DFT results

With MS2, we obtain for LuCu2 (Fd-3m, no. 227) (same cell size and shape as LuIr2) a density of states within about 0.2 eV of the Fermi energy of 0.711 states/eV per atom.
With TM, we obtain for Cd3GeN (Pm-3m, no. 221) (same cell size and shape as Mg3GeN) a density of states within about 0.2 eV of the Fermi energy of 0.397 states/eV per atom.
With r²SCAN, we obtain for NiCu3Al2 (P-3m1, no. 164) a density of states within about 0.2 eV of the Fermi energy of 0.490 states/eV per atom.
With HSE, we obtain for MnTaGaC (P-3m1, no. 164) a density of states within about 0.2 eV of the Fermi energy of 0.288 states/eV per atom, a spin polarisation near the Fermi level of 8.61 % and a max. atomic spin moment m_s of 3.368 Bohr magnetons.
Calculations on CaAlSi (P4/nmm, no. 129) with LDA yield a density of states within about 0.2 eV of the Fermi energy of 0.649 states/eV per atom.
With LDA, we obtain for RbAg2H3 (Immm, no. 71) (same cell size and shape as RbNa2H3) a density of states within about 0.2 eV of the Fermi energy of 0.154 states/eV per atom.
Calculations on PtB (P63/mmc, no. 194) with SOGGA yield a density of states within about 0.2 eV of the Fermi energy of 0.512 states/eV per atom and a mean Fermi speed of 5.258 10⁵ m/s.
Calculations on TaS2 (R-3m, no. 166) (biaxial ε_∥ = -1.6%, (0001) plane) with LDA yield a density of states within about 0.2 eV of the Fermi energy of 0.438 states/eV per atom, a mean Fermi speed of 5.810 10⁵ m/s, a strain energy per atom of 6.672 meV/atom and a direction-averaged in-plane stress σ_ip (positive for tension) of -3.579 GPa.
Calculations on VAu4 (I4/mmm, no. 139) ((001)-plane biaxial strain: +3%, cell clamped out of plane) with rSCAN yield a density of states within about 0.2 eV of the Fermi energy of 0.676 states/eV per atom.
With HSE, we obtain for SrCdZnSi2 (I-4m2) a density of states within about 0.2 eV of the Fermi energy of 0.123 states/eV per atom.
Calculations on MgYAu2 (Fm-3m) with GGA-PBEsol yield a density of states within about 0.2 eV of the Fermi energy of 0.532 states/eV per atom, a mean Fermi speed of 7.301 10⁵ m/s, a Drude plasma energy ħω_p averaged over directions of 6.585 eV and a bulk resistivity × MFP, directional mean of 9.535 10⁻¹⁶ Ω m².
With BEEF-vdW, we obtain for Ba4PO (P2/m, no. 10) a density of states within about 0.2 eV of the Fermi energy of 0.901 states/eV per atom.
With MS1, we obtain for rock-salt ScSe (Fm-3m) a density of states within about 0.2 eV of the Fermi energy of 0.594 states/eV per atom and a mean Fermi speed of 6.805 10⁵ m/s.
With HSE, we obtain for Ag5Si (P-62m, no. 189) a density of states within about 0.2 eV of the Fermi energy of 0.301 states/eV per atom.
With rev-vdW-DF2, we obtain for Au2ZnGeTe4 (I-42m, no. 121) a density of states within about 0.2 eV of the Fermi energy of 0.325 states/eV per atom.
With HSEsol, we obtain for CuInSb (P21/m) a density of states within about 0.2 eV of the Fermi energy of 0.339 states/eV per atom.